DFT results

crystal  method  remark  common logarithm of the desorption rate coefficient k$_{des}$ in s⁻¹ at 200 °C  common logarithm of the desorption rate coefficient k$_{des}$ in s⁻¹ at 300 °C  common logarithm of the desorption rate coefficient k$_{des}$ in s⁻¹ at 400 °C
H$_{2}$O adsorbate on Ru(10$\bar{1}$1)  detailed balance with unit sticking on optB88-vdW//rev-vdW-DF2  the same calculation in rev-vdW-DF2 missed its lab check on binding energies  8.5  9.6  10.2
MoOI$_{2}$ on Si-terminated tetragonal MoSi$_{2}$(112)  detailed balance with unit sticking on optB88-vdW//rev-vdW-DF2  the same calculation in rev-vdW-DF2 missed its lab check on binding energies; some starts fell apart, so it may be short-lived  -27.5  -19.4  -13.7
C6H6 adsorbed on Mo(111)  detailed balance with unit sticking on optB88-vdW//rev-vdW-DF2  the same calculation in rev-vdW-DF2 missed its lab check on binding energies  -3.0  0.4  2.8